Computed values

BaPb2SnTe4 (P2/m) by r2SCAN → mean distance between the barium site and the 6 closest atoms 3.408 Å
ordered Ba$_2$AsCl$_{0.5}$Br$_{0.5}$ (P2/m) by r2SCAN → mean distance between the barium site and the 6 closest atoms 3.365 Å